Calculated properties

formula; space group; experimental value; method; magnetization M [Bohr magnetons per atom]
WVO4; No. 65; -; r2SCAN+U; 0.50
orthorhombic TiLaO3; No. 62; TiLaO3 (phase not stated): saturation moment per atom 0.0014 μB (4.2 K, weak ferromagnet); r2SCAN; 0.00